Simulation summary

An O atom (neighbours Ga at 1.83 Å (which has 3 O), Ga at 1.90 Å (4 O), In at 2.15 Å (5 O); 3.0 Å from the defect) at an O vacancy holding one H (charge +1; as H on metal; the missing O was bonded to 3 Ga; nearest metals Ga at 1.9 Å, Ga at 2.2 Å, Ga at 2.5 Å, Ga at 3.4 Å and Ga at 3.4 Å) in amorphous In-Ga oxide (In:Ga = 1:5) was studied in LAK on r2SCAN geometries (remark: such values missed their lab check; a learned potential made the glass; includes a lasting rearrangement of the glass), where its electric quadrupole coupling constant C_Q of the O-17 nucleus equals 4.16 MHz and its quadrupolar asymmetry parameter η_Q equals 0.67. Within LAK on r2SCAN geometries, an O atom (bonded to 2 Ga and 1 Zn; 2.96 Å from the defect) at interstitial H (charge -1; as a hydroxyl; nearest metals Zn at 2.7 Å, In at 2.7 Å, In at 3.1 Å, Zn at 3.2 Å and Ga at 3.3 Å) in amorphous indium gallium zinc oxide with an atomic ratio of In:Ga:Zn = 1:4:1 (remark: such values missed their lab check; a learned potential made the glass; metals trap two of the electrons, and in HSE06 such forms are almost never as stable as charge +1) is found to have an electric quadrupole coupling constant C_Q of the O-17 nucleus of 4.50 MHz. An O atom (bonded to 1 In and 3 Zn; 3.55 Å from the defect) at interstitial H (charge +1; as a hydroxyl; nearest metals Zn at 2.5 Å, Zn at 2.5 Å, Zn at 2.5 Å, In at 2.7 Å and In at 2.8 Å) in amorphous In-Zn oxide (In:Zn = 1:1) was studied in LAK on r2SCAN geometries (remark: such values missed their lab check; a learned potential made the glass; includes a lasting rearrangement of the glass), where its electric quadrupole coupling constant C_Q of the O-17 nucleus equals 1.55 MHz. An O atom (bonded to 4 In; 3.10 Å from the defect) at an O vacancy holding one H (charge -1; as H on metal; the missing O was bonded to 4 In; nearest metals In at 1.9 Å, In at 1.9 Å, In at 2.2 Å, In at 2.7 Å and In at 3.9 Å) in amorphous indium gallium zinc oxide with an atomic ratio of In:Ga:Zn = 4:1:1 was studied in HSE06 on r2SCAN geometries (remark: such values missed their lab check; a learned potential made the glass; it may ionize in a larger cell; metals trap two of the electrons, and in HSE06 such forms are almost never as stable as charge +1), where its electric quadrupole coupling constant C_Q of the O-17 nucleus equals -3.58 MHz. Within r2SCAN meta-GGA, an O atom (bonded to 4 Zn at 1.96 to 2.08 Å) in amorphous InZnO_x (In/Zn = 1/3) (pristine, quenched model 6) (remark: such values missed their lab check; a learned potential made the glass) is found to have an electric quadrupole coupling constant C_Q of the O-17 nucleus of 1.93 MHz and a quadrupolar asymmetry parameter η_Q of 0.69. An O atom (bonded to 3 In and 1 Zn; to 2 In and 1 Zn without the defect; 2.82 Å from the defect) at interstitial H (charge +1; as a hydroxyl; nearest metals In at 2.5 Å, In at 2.6 Å, Zn at 2.7 Å, In at 2.8 Å and Zn at 2.9 Å) in amorphous InZnO_x (In/Zn = 2/1) was studied in r2SCAN meta-GGA (remark: such values missed their lab check; a learned potential made the glass), where its electric quadrupole coupling constant C_Q of the O-17 nucleus equals 1.68 MHz and its quadrupolar asymmetry parameter η_Q equals 0.32. An O atom (bonded to 2 In and 1 Ga; 2.78 Å from the defect) at an O vacancy (charge 0; the missing O was bonded to 3 In and 1 Ga; nearest metals Ga at 1.6 Å, In at 2.1 Å, In at 2.3 Å, In at 2.6 Å and In at 3.2 Å) in amorphous InGaO_x (In/Ga = 1/1) was studied in LAK on r2SCAN geometries (remark: such values missed their lab check; a learned potential made the glass), where its electric quadrupole coupling constant C_Q of the O-17 nucleus equals 5.03 MHz. An O atom (bonded to 3 In and 1 Ga; 2.90 Å from the defect) at an O vacancy with one H 3.4 Å away (charge -1; as H on metal; the missing O was bonded to 3 In and 1 Zn; the metals nearest to the vacant site are Ga at 1.6 Å, In at 1.7 Å, In at 2.4 Å, Zn at 3.0 Å and In at 3.6 Å) in amorphous indium gallium zinc oxide with an atomic ratio of In:Ga:Zn = 2:1:1 was studied in LAK on r2SCAN geometries (remark: such values missed their lab check; a learned potential made the glass; metals trap two of the electrons, and in HSE06 such forms are almost never as stable as charge +1), where its electric quadrupole coupling constant C_Q of the O-17 nucleus equals 2.47 MHz. Within r2SCAN meta-GGA, an O atom (bonded to 1 In and 2 Ga; to 3 Ga without the defect; 1.67 Å from the defect) at interstitial H (charge -1; as a hydroxyl; nearest metals In at 2.6 Å, In at 2.6 Å, Ga at 2.7 Å, Ga at 2.8 Å and Ga at 3.0 Å) in amorphous indium gallium zinc oxide with an atomic ratio of In:Ga:Zn = 1:2:1 (remark: such values missed their lab check; a learned potential made the glass; metals trap two of the electrons, and in HSE06 such forms are almost never as stable as charge +1; includes a lasting rearrangement of the glass) is found to have an electric quadrupole coupling constant C_Q of the O-17 nucleus of -2.72 MHz and a quadrupolar asymmetry parameter η_Q of 0.67. Within HSE06 on r2SCAN geometries, an O atom (bonded to 2 In and 2 Ga at 1.92 to 2.52 Å) in amorphous InGaO_x (In/Ga = 2/1) (pristine, quenched model 6) (remark: such values missed their lab check; a learned potential made the glass) is found to have an electric quadrupole coupling constant C_Q of the O-17 nucleus of 3.09 MHz. Within HSE06 on r2SCAN geometries, an O atom (bonded to 2 Ga and 2 Zn at 1.85 to 2.18 Å) in amorphous GaZnO_x (Ga/Zn = 1/1) (pristine, quenched model 6) (remark: such values missed their lab check; a learned potential made the glass) is found to have an electric quadrupole coupling constant C_Q of the O-17 nucleus of 2.47 MHz. Within LAK on r2SCAN geometries, an O atom (bonded to 1 In and 3 Zn; 2.91 Å from the defect) at an O vacancy holding one H (charge +1; as H on metal; the missing O was bonded to 3 In and 1 Zn; nearest metals In at 2.0 Å, Zn at 2.3 Å, In at 2.4 Å, In at 2.5 Å and Zn at 2.8 Å) in amorphous indium gallium zinc oxide with an atomic ratio of In:Ga:Zn = 2:1:3 (remark: such values missed their lab check; a learned potential made the glass) is found to have an electric quadrupole coupling constant C_Q of the O-17 nucleus of 2.49 MHz.